Simulation summary

When Hf on Si's site near the interface of HfO2 on Si(001) (2.7 Å into the Si from interface 2, the lower (001) face of Si against HfO2, at a site bonded to 4 Si) is calculated with TASK (remark: one site in one model; includes a wider rearrangement of the stack; not converged with the cell's size; its depth differs with its charge), the effective correlation energy U for defect charge q = +1 is -0.11 eV. When the C_O–Ti_Hf pair in HfO4Zr (space group #7) (polar orthorhombic phase, Hf and Zr in alternate (001) planes, charge +1, spin 1/2, on the O site with 2 Hf and 1 Zr at a mean 2.11 Å, about C1 symmetry, nucleus: O with 2 Zr at 2.00 to 2.08 Å and 1 Ti at 2.33 Å, 2.64 Å from the atom with the most spin) is calculated with r2SCAN on HSE06 geometries (remark: this charge is never the stable one; the sign means little, as η is near 1), the ¹⁷O quadrupolar coupling constant C_Q is -1.48 MHz. When the band of the O-H stretch of hydrogen-bonded OH bonded to Si (one mode per cell) at the reacting site before the step Hf-O-H* + Zr(NMe2)4 → Hf-O-Zr(NMe2)3* + HNMe2 (earlier: HfCl4 binds at O-H and loses Cl as HCl, then H2O replaces the grafted group's Cl with OH, releasing HCl (three times)) on α-cristobalite SiO2(101) with 4.9 single silanols per nm² (1.6 nm² cell) is calculated with r2SCAN+rVV10 (remark: such values missed their lab check in r2SCAN+rVV10; rough for a hydrogen-bonded group), the anharmonic wavenumber estimated from a Morse potential is 3090 cm-1. We ran transition-state theory on rev-vdW-DF2//r2SCAN+rVV10 on the reaction H2S → SH* + H* (dissociative adsorption) on bare m-WO3(001) (1.08 nm² supercell) (remark: r2SCAN+rVV10 missed its lab check on barriers) and found that its log k (base 10, s⁻¹) referenced to the adsorbed state, T = 300 °C is 3.9 and its log k (base 10, s⁻¹) referenced to the adsorbed state, T = 400 °C is 5.1. When (1,5-cyclooctadiene)(ethylcyclopentadienyl)iridium adsorbed on bare Ir(111) (undissociated, 0.63 molecules/nm²) is calculated with r2SCAN+rVV10 (remark: partly dissociated, with a bond stretched by over 18%), the shortest bond from adsorbed Ir to substrate Ir is 2.63 Å, the shortest C(adsorbate)-Ir(surface) bond length is 2.14 Å, the largest change in Ir-C bond length on adsorption is 1.507 Å, the largest change in C-C bond length on adsorption is -0.065 Å and the largest change in C-H bond length on adsorption is 0.035 Å. We ran RPBE//rev-vdW-DF2 on the reaction Sc(Me-amd)3* → Sc(Me-amd)2* + Me-amd* on Al/Sc-terminated Al3Sc(111) (Me-amd: N,N'-dimethylacetamidinate) and found that its apparent activation energy relative to the gas-phase reactant is 0.38 eV. When thermal ALD of IrAl on Al/Ir-terminated IrAl(110) from Ir(Me-amd)(CO)2, then AlCl3, then H2 (doses: 10 Pa for 2 s then 100 Pa for 10 s then 100 Pa for 10 s, with 5 s purges, Me-amd: N,N'-dimethylacetamidinate) is calculated with a mean-field microkinetic model on r2SCAN+rVV10//rev-vdW-DF2 (worse than guessing on published processes) (remark: this model missed its lab check; growth from the precursor alone may be false; the precursor already loosens a ligand as it lands; the model has no sink for the precursor's carbon, so any that stays limits growth; unlimited, CVD-like growth from an endless supply of gas, off the film's composition, with solid AlN favoured), the net Al loading per cycle at T = 200 °C is 0.00 atoms/nm² and the net Ir loading per cycle at T = 200 °C is 6.3 atoms/nm². We ran r2SCAN ΔSCF on r2SCAN+rVV10 geometries on a surface Ti atom (bonded to 8 Si, and to N of the adsorbate; 0.1 Å above the adsorbate-free surface's top heavy atom; one of 2 alike) beside reacted TiCp(NMe2)3 (split into C6H18N3Ti (on Si and Ti) and C5H5 (on Ti)) on bare, unpassivated (001) surface of the C54 polymorph of TiSi2 (coverage 0.64 × 10¹⁴ cm⁻²) (remark: its lab check passed, but had no case like this; the thin slab distorts; the surface is metastable, as it has a lower form; its calibration, in a metal, may not carry over; other products may be lower) and found that its Ti 2p3/2 binding energy (referenced to the Fermi level, calibrated to one measured line) is 454.10 eV.